DFT results

MgCdGe2BiAs3 [P1, No. 1] by GGA-PBEsol -> mean interatomic distance between bismuth and its 4 nearest neighbouring atoms 2.784 Å